First-principles data

AlP (#216), under uniaxial tension along [111], all other stress components relaxed
functional: r²SCAN
d(Al–P) of the most stretched bond at tensile strain ε = 0%: 2.370 Å
d(Al–P) of the most stretched bond at tensile strain ε = 1%: 2.384 Å
d(Al–P) of the most stretched bond at tensile strain ε = 2.5%: 2.405 Å
d(Al–P) of the most stretched bond at tensile strain ε = 5%: 2.445 Å
d(Al–P) of the most stretched bond at tensile strain ε = 7.5%: 2.492 Å
d(Al–P) of the most stretched bond at tensile strain ε = 10%: 2.547 Å